Simulation summary

HSE06 run on Nb2Os (P-3m1) finished: computed band gap = 0.0 eV
r²SCAN run on ZrPdAuSn (F-43m) finished: volume = 19 Å³ per atom